Simulation summary

Q: What does HSE06@PBE give for LuYO3 in P3m1 (+2% biaxial strain in the (11-20) plane, other dimensions held)?
A: The calculated lowest direct band-gap energy E_dir is 5.641 eV.

Task: estimate the PET-MAD-S 1.6 (machine-learned potential) result for a nanosheet of Bi2Sb2SeTe5 (+1.5% uniaxial strain along a shortest lattice vector).
Answer: strain energy per atom 1.048 meV/atom and 2D uniaxial stress σ (positive in tension) 0.697 N/m

Task: estimate the GGA-PBEsol result for rock salt LaAs in Fm-3m (-3% biaxial strain in the (001) plane, other dimensions held) (remark: doubtful).
Answer: N(E) within ~0.2 eV of EF 0.134 states/eV per atom

Q: What does PBEsol+D3 give for wurtzite GaSb in P63mc (+3.38% shear strain between [1-100] and [11-20])?
A: The strain energy per atom is 3.243 meV/atom and the τ_shear is 1.050 GPa.

Task: estimate the PBE+D3(BJ) result for ordered In0.5Ga0.5S in R3m (-1% biaxial strain in the (0001) plane).
Answer: atomic volume 23 Å^3/atom

Q: What does PET-OMAD-S (machine-learned potential) give for YNaAsBr in R3m (at 4 GPa)?
A: The lowest optical phonon frequency at Γ (imaginary shown as negative) is 98.29 1/cm.

Q: What does HSE give for a nanosheet of SbVTe4 (remark: doubtful: differences from other cells or methods may come from unequal k-meshes, smearings or other settings)?
A: The maximum spin magnetic moment on a single atom is 1.838 Bohr magnetons.

Q: What does GGA-PBE give for Ba3SiS in P3m1 (at 2 GPa)?
A: The atomic volume is 36 Å^3/atom.

Task: estimate the LDA result for Ag2Cu3AuSn2 in Pm.
Answer: ⟨dNN⟩ (Au site, 12-fold coordination) 2.805 angstrom

Task: estimate the GGA-PBE result for Pb2SnTiO6 in Pmm2.
Answer: atomic volume 15 Å^3/atom

Q: What does r²SCAN give for Cu3InO2 in R-3m (at 10 GPa)?
A: The lowest optical phonon frequency at Γ (imaginary shown as negative) is 73.39 1/cm.

Task: estimate the PET-MAD-S 1.6 (machine-learned potential) result for MoWGeSi3 in Pm.
Answer: bulk modulus B 188 GPa

Task: estimate the LDA result for NaInO in P4/mmm (-2.4% biaxial strain in the (001) plane).
Answer: N(E) within ~0.2 eV of EF 0.202 states/eV per atom, average band velocity magnitude at EF 6.022 10⁵ m/s, strain energy per atom 7.279 meV/atom and mean in-plane stress σ∥ (positive = tensile) -3.365 GPa

Q: What does PBE+D3(BJ) give for Al2Se2ClBr in Pmm2 (+1.2% biaxial strain in the (001) plane)?
A: The ε(0) is 17.

Task: estimate the PET-OMat-S (machine-learned potential) result for Mo2W2Ta in C2/m (+1.6% biaxial strain in the (001) plane, other dimensions held).
Answer: strain energy per atom 14.40 meV/atom and mean in-plane stress σ∥ (positive = tensile) 8.516 GPa

Task: estimate the GGA-PBEsol result for In3BP4 in R3m.
Answer: ΔEf 0.1 eV atom⁻¹

Q: What does HSEsol give for a nanosheet of TiPbCl3I3 (-0.8% biaxial strain in its plane)?
A: The IP is 7.0 eV.

Q: What does PET-OMAD-S (machine-learned potential) give for Sn2YKO6 in P4/mmm?
A: The atomic volume is 13 Å^3/atom.

Q: What does r²SCAN give for Rh5B4 in P63/mmc (-1% uniaxial strain along [11-20]) (remark: doubtful)?
A: The N(E) within ~0.4 eV of EF is 0.313 states/eV per atom.

Q: What does GGA-PBEsol give for C9Si7 in Pm?
A: The N(E) within ~0.4 eV of EF is 0.124 states/eV per atom.

Q: What does GGA-PBE give for NiCo2Fe in P-6m2?
A: The N(E) within ~0.2 eV of EF is 1.092 states/eV per atom, the average band velocity magnitude at EF is 2.528 10⁵ m/s, the spin polarization near the Fermi level is -67.87 % and the maximum spin magnetic moment on a single atom is 2.440 Bohr magnetons.

Task: estimate the rev-vdW-DF2 result for 1T-SnSe2 in P-3m1.
Answer: calculated lowest direct band-gap energy E_dir 0.424 eV
Measurements on it find a smallest direct gap of 1.62 eV (CdI2 type, single crystal, 300 K, forbidden direct transitions, optical absorption edge).

Task: estimate the LDA result for ScInGa2O6 in R3 (-1.5% biaxial strain in the (0001) plane) (remark: doubtful).
Answer: hole effective mass (harmonic mean over directions) 2.078 m₀ and strain energy per atom 6.603 meV/atom

Q: What does GGA-PBE give for MoZrSe4 in P-6m2 (on the lattice of ZrMoS4)?
A: The N(E) within ~0.2 eV of EF is 0.247 states/eV per atom.

Q: What does GGA-PBEsol give for MoSi2-type AlAu2 in I4/mmm?
A: The crystallographic density Dx is 14.46 g/cm3, the mean NN distance is 2.721 angstrom, the lattice parameter a is 3.323 angstrom, the unit-cell parameter c is 8.757 angstrom and the ⟨dNN⟩ (Al site, 10-fold coordination) is 2.778 angstrom.

Task: estimate the GGA-PBEsol result for a nanosheet of MoW2S3Se3 (+2.4% uniaxial strain in its plane, at right angles to a shortest lattice vector).
Answer: calculated band gap 1.6 eV

Task: estimate the SevenNet-0 (machine-learned potential) result for VTiP2 in Imm2 (+2.4% biaxial strain in the (010) plane, other dimensions held).
Answer: strain energy per atom 15.07 meV/atom and mean in-plane stress σ∥ (positive = tensile) 6.721 GPa

Q: What does rev-vdW-DF2 give for CaGeCl4 in P4/nmm?
A: The crystallographic density Dx is 2.936 g/cm3, the mean NN distance is 2.636 angstrom, the lattice parameter a is 5.109 angstrom, the unit-cell parameter c is 11.03 angstrom and the ⟨dNN⟩ (Ca site, 13-fold coordination) is 3.343 angstrom.

Task: estimate the GGA-PBEsol result for AlAgGe2O6 in R-3.
Answer: hole effective mass (harmonic mean over directions) 2.886 m₀

Task: estimate the GGA-PBE result for In2Ga2N3As in Pm (+0.75% uniaxial strain along [100]).
Answer: longest center-to-vertex distance in the N coordination polyhedron 2.285 angstrom

Q: What does SevenNet-l3i5+D3(BJ) (machine-learned potential) give for SnCdO2 in P4mm?
A: The atomic volume is 16 Å^3/atom.

Task: estimate the SevenNet-0 (machine-learned potential) result for ordered In0.75Ga0.25N in P3m1 (on the lattice of In3ScN4) (remark: without LO-TO splitting).
Answer: highest Γ-point phonon frequency 542 1/cm